Computed values

Formula & Symmetry & Method & Result \\
\hline
CaNiGeH & P4/nmm & r2SCAN meta-GGA & lightness (L*) 71; CIELAB a* 7; CIELAB b* 12; CIELAB chroma C* 14 \\
Fe2Pt & C2/m, monoclinic & r2SCAN meta-GGA & spontaneous magnetization 1.86 T; degree of spin polarisation at the Fermi energy -58 % \\